Computed values

## the aqueous cleavage of the Ga-N bond of GaCl2(H2O)-NH2 (a cluster model of GaN) by OH⁻, 3 further explicit waters, etchant at 1 mol/L, hydrolysis
r2SCAN-D4/SMD//B3LYP-D4 results
remark: this method missed its lab check; the change with temperature is unreliable; the metal has fewer neighbors than in many solids, so may react far more easily than its film; the metal may hold too few waters; ωB97M-V's barriers on metals are below measured ones
log₁₀(k_TST/s⁻¹) per bond (80 °C, [etchant] = 1 M): 8.9

## H2O2-mediated cleavage of the Zr–N bond in aqueous solution (O–O bond preserved, oxidised zirconium nitride surface modelled as a ZrF3-NHZr(OH)3 cluster), 3 further explicit waters, etchant at 1 mol/L, a path on which the metal first binds the new group
ωB97M-V/C-PCM//B3LYP-D4 results
remark: this method missed its lab check; the change with temperature is unreliable; the metal has fewer neighbors than in many solids, so may react far more easily than its film; the metal may hold too few waters; ωB97M-V's barriers on metals are below measured ones; forms with a further bridge, which can be much lower, were left out
log₁₀(k_TST/s⁻¹) per bond (80 °C, [etchant] = 1 M): 4.9

## NH3-assisted hydrolysis of the Si–H bond of the silicon cluster model Si(SiH3)3-H in aqueous solution, 3 further explicit waters, etchant at 1 mol/L, associative path
ωB97M-V/C-PCM//B3LYP-D4 results
remark: this method missed its lab check; the change with temperature is unreliable
log₁₀(k_TST/s⁻¹) per bond (80 °C, [etchant] = 1 M): -5.7

## the aqueous cleavage of the B-O bond of B(OH)2-OPO(OH)2 (a cluster model of borophosphosilicate glass) by HF, 3 further explicit waters, etchant at 1 mol/L, associative path
DLPNO-CCSD(T)/CBS//B3LYP-D4 plus ωB97M-V/SMD solvation results
remark: this method missed its lab check; the change with temperature is unreliable
log₁₀(k_TST/s⁻¹) per bond (80 °C, [etchant] = 1 M): 5.3

## HF-mediated In–N bond scission in aqueous [In(OH)3–NH2]⁻ (cluster model for InN in alkaline media), 3 further explicit waters, etchant at 1 mol/L, a path on which the metal first binds the new group
r2SCAN-D4/SMD//B3LYP-D4 results
remark: this method missed its lab check; the change with temperature is unreliable; the metal has fewer neighbors than in many solids, so may react far more easily than its film; the metal may hold too few waters; ωB97M-V's barriers on metals are below measured ones
log₁₀(k_TST/s⁻¹) per bond (80 °C, [etchant] = 1 M): 6.8

## scission of the Si-N bond of SiF3-N(SiH3)2 (a Si3N4 model cluster) by HF2⁻ in aqueous solution, 3 further explicit waters, etchant at 1 mol/L, associative path
ωB97M-V/C-PCM//B3LYP-D4 results
remark: this method missed its lab check; the change with temperature is unreliable; ωB97M-V's Si-N barriers are far below those from measured etch rates
log₁₀(k_TST/s⁻¹) per bond (80 °C, [etchant] = 1 M): 6.7

## aqueous-phase scission of the silicon–oxygen bond in Si(OH)3-OSiH3 (a molecular model for SiO2) by the OH⁻ ion, no further explicit waters, etchant at 1 mol/L, associative path
ωB97M-V/C-PCM//B3LYP-D4 results
remark: this method missed its lab check; the change with temperature is unreliable; with so few waters the separated reactants lie too high, so the etchant seems too reactive
log₁₀(k_TST/s⁻¹) per bond (80 °C, [etchant] = 1 M): 5.5

## Ge(OH)3-OSiH3 + H2PO4⁻ reaction (aqueous, Ge-O cleavage, SiGe oxide cluster model), 3 further explicit waters, etchant at 1 mol/L, associative path
r2SCAN-D4/SMD//B3LYP-D4 results
remark: this method missed its lab check; the change with temperature is unreliable
log₁₀(k_TST/s⁻¹) per bond (80 °C, [etchant] = 1 M): 8.2
log₁₀(k_TST/s⁻¹) per bond (160 °C, [etchant] = 1 M): 7.1

## the aqueous cleavage of the Ga-O bond of Ga(OH)2(H2O)-OGa(OH)2(H2O) (a cluster model of Ga2O3) by water (helped by NH3), 3 further explicit waters, etchant at 1 mol/L, hydrolysis
ωB97M-V/C-PCM//B3LYP-D4 results
remark: this method missed its lab check; the change with temperature is unreliable; the metal has fewer neighbors than in many solids, so may react far more easily than its film; the metal may hold too few waters; ωB97M-V's barriers on metals are below measured ones; forms with a further bridge, which can be much lower, were left out
log₁₀(k_TST/s⁻¹) per bond (80 °C, [etchant] = 1 M): 8.3

## Si-Si bond cleavage in Si(SiH3)2(OH)-SiH3 (a cluster model of silicon) by HF2⁻ in aqueous solution, no further explicit waters, etchant at 1 mol/L, associative path
ωB97M-V/C-PCM//B3LYP-D4 results
remark: this method missed its lab check; the change with temperature is unreliable; with so few waters the separated reactants lie too high, so the etchant seems too reactive
log₁₀(k_TST/s⁻¹) per bond (80 °C, [etchant] = 1 M): 3.4

## Ge–Ge bond-breaking reaction between HF2⁻ and Ge(GeH3)(SiH3)(OH)-GeH3, a cluster model for SiGe, in water, 3 further explicit waters, etchant at 1 mol/L, direct path with no adduct
ωB97M-V/C-PCM//B3LYP-D4 results
remark: this method missed its lab check; the change with temperature is unreliable; ωB97M-V's barriers for Ge and SiGe are far above those from measured etch rates
log₁₀(k_TST/s⁻¹) per bond (80 °C, [etchant] = 1 M): -11.1

## H2O2 oxidation of the Ge–Ge linkage of GeH2F-GeH3 (a molecular model of germanium) in water, 3 further explicit waters, etchant at 1 mol/L, multistep oxidation
PBE0-D3(BJ)/SMD//B3LYP-D4 results
remark: this method missed its lab check; the change with temperature is unreliable; ωB97M-V's barriers for Ge and SiGe are far above those from measured etch rates
log₁₀(k_TST/s⁻¹) per bond (80 °C, [etchant] = 1 M): -5.9

## the aqueous cleavage of the Si-O bond of Si(OH)3-OSiH3 (a cluster model of SiO2) by HF, 4 further explicit waters, etchant at 1 mol/L, associative path
LC-ωPBE-D3(BJ)/SMD//B3LYP-D4 results
remark: this method missed its lab check; the change with temperature is unreliable
log₁₀(k_TST/s⁻¹) per bond (80 °C, [etchant] = 1 M): 2.1

## reaction of H3O⁺(aq) with the SiO2 model cluster Si(OH)2F-OSiH3 that hydrolyzes the Si–O bond, 1 further explicit water, etchant at 1 mol/L, associative path
r2SCAN-D4/SMD//B3LYP-D4 results
remark: this method missed its lab check; the change with temperature is unreliable; a structure keeps a stray imaginary mode; with so few waters the separated reactants lie too high, so the etchant seems too reactive
log₁₀(k_TST/s⁻¹) per bond (80 °C, [etchant] = 1 M): -0.7
log₁₀(k_TST/s⁻¹) per bond (160 °C, [etchant] = 1 M): 0.4

## aqueous cleavage of the Si-N bond of Si(OH)2-NH in the ring Si(OH)2NH(SiH2NH) (a cluster model of silicon nitride) by F⁻, 3 further explicit waters, etchant at 1 mol/L, associative path
r2SCAN-D4/SMD//B3LYP-D4 results
remark: this method missed its lab check; the change with temperature is unreliable; ωB97M-V's Si-N barriers are far below those from measured etch rates
log₁₀(k_TST/s⁻¹) per bond (80 °C, [etchant] = 1 M): 6.8

## aqueous Si(OH)3-F + H2O reaction (Si–F cleavage assisted by H3PO4), 3 further explicit waters, etchant at 1 mol/L, associative path
ωB97M-V/C-PCM//B3LYP-D4 results
remark: this method missed its lab check; the change with temperature is unreliable
log₁₀(k_TST/s⁻¹) per bond (80 °C, [etchant] = 1 M): -0.7
log₁₀(k_TST/s⁻¹) per bond (160 °C, [etchant] = 1 M): -0.2